Simulation summary

interstitial H near the interface of SiO2 on the polar faces of 4H-SiC (model 3) (2.4 Å into the amorphous SiO2 from interface 2, the C face, (000-1), of 4H-SiC against SiO2, bonded to 1 O at charge +1, bonded to 1 O at charge -1) was studied in DFT-HSE06 (remark: one site in one model; its depth differs with its charge), where its total spin moment in charge state +1 equals 0.00 μB, its shortest bond length of the H atom, to O, charge state +1 equals 0.986 Å and its Q(H) from IAO analysis, charge state +1 equals 0.42 e.